[rev-vdW-DF2] adsorbed CH2OH on Mo(110) with preadsorbed Cl at 8.9 atoms/nm², 1.12 nm² surface supercell (remark: the layer rearranges into a higher form than its reference, and a lower one may exist): net Bader charge of the adsorbate = -0.36 e, Δφ on adsorption = -0.16 eV, wavenumber of the stiffest harmonic adsorbate mode = 3367 1/cm
[r²SCAN+rVV10] PH3 adsorbed on GaN(10-10), with one F on each top Ga and one H on each top N, coverage 1.01 per nm², intact: net Bader charge of the adsorbate = 0.06 e, vacuum-level change caused by the adsorbate = -0.47 eV
[rev-vdW-DF2] atomic Cl on IrSi(011) (axes b < a < c, Si-terminated) precovered with 4.4 PF3 per square nanometre, 1.57 nm² surface supercell: net Bader charge of the adsorbate = -0.69 e, Δφ on adsorption = 0.08 eV, wavenumber of the stiffest harmonic adsorbate mode = 319 1/cm
[rev-vdW-DF2] Co(CH2CHCH2)(CO)3 adsorbed on the Si-terminated (111) face of CoSi2 after preadsorption of 2.7 N(CH3)2 species per nm², 1.49 nm² surface supercell: net Bader charge of the adsorbate = -0.08 e, Δφ on adsorption = 0.27 eV, wavenumber of the stiffest harmonic adsorbate mode = 3128 1/cm
[rev-vdW-DF2] adsorbed CHCHC on Ir(100): net Bader charge of the adsorbate = -0.43 e, Δφ on adsorption at 1.19 nm² per adsorbate = -0.45 eV, wavenumber of the stiffest harmonic adsorbate mode = 3051 1/cm
[rev-vdW-DF2] adsorbed COOH on Ru(0001) with preadsorbed Cl at 5.9 atoms/nm², 1.02 nm² surface supercell: net Bader charge of the adsorbate = -0.34 e, Δφ on adsorption = 0.27 eV, wavenumber of the stiffest harmonic adsorbate mode = 3548 1/cm
[rev-vdW-DF2] NiCp(NO) adsorbed on Ni-terminated δ-Ni2Si(100) (axes b < a < c) precovered with 2.9 N(CH3)2 per nm², 1.05 nm² surface supercell (remark: the layer rearranges into a higher form than its reference, and a lower one may exist; an adsorbate's ring lies on the surface, and has nearly left its metal): net Bader charge of the adsorbate = -0.69 e, Δφ on adsorption = 0.24 eV, wavenumber of the stiffest harmonic adsorbate mode = 3121 1/cm
[r²SCAN+rVV10] Ta(NMe2)5 adsorbed on hydroxylated bixbyite In2O3(111), with 3.4 bridging OH per nm², not dissociated, surface concentration 0.56E14 cm-2 (remark: the gap nearly closes, so it's sensitive to the cell and method; a bond of the surface opens): net Bader charge of the adsorbate = 0.12 e, vacuum-level change caused by the adsorbate = 0.25 eV
[r²SCAN+rVV10] CHF3 adsorbed on bare MgO(100), coverage 0.71 per nm², intact: net Bader charge of the adsorbate = -0.06 e, vacuum-level change caused by the adsorbate = 0.01 eV
[rev-vdW-DF2] atomic H adsorbed on Al-terminated D023-ZrAl3(110): net Bader charge of the adsorbate = -0.83 e, Δφ on adsorption at 1.47 nm² per adsorbate = -0.01 eV, wavenumber of the stiffest harmonic adsorbate mode = 1036 1/cm
[rev-vdW-DF2] cyclo[C(CHCH)CCCHCH](ads) on NiAl(100), Al-terminated: net Bader charge of the adsorbate = -3.22 e, Δφ on adsorption at 1.0 nm² per adsorbate = -0.29 eV, wavenumber of the stiffest harmonic adsorbate mode = 3101 1/cm
[rev-vdW-DF2] N(CH3)2/Si-terminated Mo3Si(110) with an O precoverage of 11.8 nm⁻², 1.35 nm² surface supercell (remark: the surface itself rearranges; the layer has a lower arrangement that the search missed): net Bader charge of the adsorbate = -0.61 e, Δφ on adsorption = -0.56 eV, wavenumber of the stiffest harmonic adsorbate mode = 3073 1/cm
[r²SCAN+rVV10] dicobalt hexacarbonyl tert-butylacetylene adsorbed on Ge(100)-(2×1), with one Cl on each dimer atom, not dissociated, surface concentration 0.78E14 cm-2: net Bader charge of the adsorbate = 0.01 e, vacuum-level change caused by the adsorbate = 0.20 eV
[rev-vdW-DF2] adsorbed HCO on Rh(100): net Bader charge of the adsorbate = -0.51 e, Δφ on adsorption at 1.16 nm² per adsorbate = -0.11 eV, wavenumber of the stiffest harmonic adsorbate mode = 2886 1/cm
[r²SCAN+rVV10] Si(OEt)4 adsorbed on Si0.5Ge0.5(100), with OH on each dimer's Si and H on its Ge, on alternate sides of the row, not dissociated, surface concentration 0.82E14 cm-2 (remark: one random arrangement of the alloy): net Bader charge of the adsorbate = 0.02 e, vacuum-level change caused by the adsorbate = -0.44 eV
[rev-vdW-DF2] Al(CH3)3 adsorbed on Al/Co-terminated CoAl(110) precovered with 6.6 CO per nm², 0.91 nm² cell (remark: an adsorbed state may be short-lived): net Bader charge of the adsorbate = 0.19 e, Δφ on adsorption = -0.43 eV, wavenumber of the stiffest harmonic adsorbate mode = 3056 1/cm
[rev-vdW-DF2] I adatom on PF3-precovered (4.0 per nm²), Si-terminated tetragonal MoSi2(112), 1.24 nm² surface supercell (remark: the layer rearranges into a lower form than its reference; an adsorbed state may be short-lived; the layer has a lower arrangement that the search missed; the search may have missed a lower arrangement of the layer): net Bader charge of the adsorbate = -0.45 e, Δφ on adsorption = 0.27 eV, wavenumber of the stiffest harmonic adsorbate mode = 121 1/cm
[r²SCAN+rVV10] GaEt3 adsorbed on fluorinated monoclinic ZrO2(-111), with 18.0 F per nm², coverage 0.75 per nm², intact (remark: the surface is metastable, as it has a lower form): net Bader charge of the adsorbate = 0.08 e, vacuum-level change caused by the adsorbate = -0.15 eV
[rev-vdW-DF2] CCCC(CF3)O adsorbate on Al/Cu-terminated θ-phase CuAl2(101) (remark: the surface itself rearranges): net Bader charge of the adsorbate = -2.22 e, Δφ on adsorption at 1.41 nm² per adsorbate = 0.27 eV, wavenumber of the stiffest harmonic adsorbate mode = 1816 1/cm
[r²SCAN+rVV10] PH3* on rutile GeO2(110) fluorinated with 5.6 on-top and 5.6 bridging F per nm², not dissociated, surface concentration 0.93E14 cm-2: net Bader charge of the adsorbate = 0.09 e, vacuum-level change caused by the adsorbate = -0.42 eV
[r²SCAN+rVV10] BCl3 on OCH3-functionalized α-cristobalite SiO2(101) (4.9 OCH3 per nm²), not dissociated, surface concentration 0.61E14 cm-2 (remark: distant slab atoms move, so it may depend on the cell's size; at best metastable, as a reacted form is lower in r2SCAN+rVV10): net Bader charge of the adsorbate = -0.02 e, vacuum-level change caused by the adsorbate = 0.83 eV
[rev-vdW-DF2] SiH3SiHSiH3 adsorbed on Si-terminated MnP-type RhSi(011) (axes b < a < c) precovered with 4.4 PF3 per nm², 1.58 nm² surface supercell (remark: an adsorbed state may be short-lived): net Bader charge of the adsorbate = 0.10 e, Δφ on adsorption = -0.17 eV, wavenumber of the stiffest harmonic adsorbate mode = 2194 1/cm
[r²SCAN+rVV10] iPrOH adsorbed on fluorinated anatase TiO2(101), with 5.2 terminal F and 5.2 bridging F per nm², not dissociated, surface concentration 0.86E14 cm-2: net Bader charge of the adsorbate = 0.15 e, vacuum-level change caused by the adsorbate = -1.03 eV
[rev-vdW-DF2] CH2NH2 adsorbed on the Al/Cu-terminated (001) surface of η2-CuAl, indexed with b < c < a: net Bader charge of the adsorbate = -0.81 e, Δφ on adsorption at 1.23 nm² per adsorbate = -0.43 eV, wavenumber of the stiffest harmonic adsorbate mode = 3331 1/cm